compound, case, method, strain-induced change in total energy [meV per atom], longitudinal stress in uniaxial tension (+) or compression (−) [GPa]
zinc-blende cupric oxide, uniaxial strain ∥ [110]: -2.4%, MACE-MPA-0 (machine-learned potential), 0.611, -0.769